{"formula": "As2 Ir1 Sc6 (10-10)", "sg": "P-62m", "case": "t_film = 6.3 Å", "xc": "HSE12s", "calculated energy band gap [eV]": 0.0}
{"formula": "F1 Mn1 Ra1 Sb1", "sg": "P4/nmm", "xc": "PBEsol", "remark": "not the ground state", "N(E) within ~0.2 eV of EF [states/eV per atom]": 0.554, "spin polarization near EF [%]": -5.77, "maximum spin magnetic moment on a single atom [μB]": 3.616}
{"formula": "TiTaMoAl", "sg": "P4mm", "case": "(110) surface, 4.6 Å film", "xc": "r2SCAN", "average distance from each atom to its closest neighbor [Å]": 2.637, "slab thickness d between the centres of the outermost atoms [Å]": 3.139, "minimum atomic pair distance r_min [Å]": 2.561}
{"formula": "C2 Mo2 Ta1", "sg": "C2/m", "xc": "HSE06", "N(E) within ~0.4 eV of EF [states/eV per atom]": 0.387}
{"formula": "Al1 Na1 Se2", "sg": "I-42d", "xc": "PBEsol", "formation enthalpy [eV atom⁻¹]": -1.0}
{"formula": "wolframite-type NiMoO4", "sg": "P2/c", "case": "Pb at the Ni position (Pb(Ni)), 1 out of 4", "xc": "r2SCAN+rVV10", "remark": "not the ground state", "total spin magnetic moment of the cell [μB]": 6, "maximum spin magnetic moment on a single atom [μB]": 1.683}
{"formula": "Fe1 Ir2 Ti3", "sg": "P4/mmm", "xc": "PBEsol", "V/N [Å3/atom]": 14}
{"formula": "In5 Pt1 Y3", "sg": "P31m", "case": "Hg at the In position (Hg(In)) (9-fold site), 1 out of 15", "xc": "HSE06", "N(E) within ~0.4 eV of EF [states/eV per atom]": 0.245}
{"formula": "CaSiO3-walstromite", "case": "Sr at the Ca position (Sr(Ca)) (site 1 of 3), 1 out of 6", "xc": "PBEsol", "calculated width of the largest electronic gap close to EF [eV]": 4.681, "calculated energy separation between the highest filled and lowest empty states [eV]": 4.681}
{"formula": "Al4 In1 Ir5", "sg": "P4/mmm", "xc": "PBEsol", "lowest zone-centre optic mode frequency (negative when imaginary) [cm-1]": 49.26}
{"formula": "K3 O9 Sc1 Ta2", "sg": "P-3m1", "xc": "WC", "remark": "doubtful: it includes the strain energy of another functional's geometry", "formation enthalpy [eV atom⁻¹]": -2.5}
{"formula": "In3 N2 P1", "sg": "P1", "case": "Ge at the N position (Ge(N)) (site 3 of 4), 1 out of 8", "xc": "optB86b-vdW", "remark": "doubtful", "total spin magnetic moment of the cell [μB]": 0.216, "maximum spin magnetic moment on a single atom [μB]": 0.063}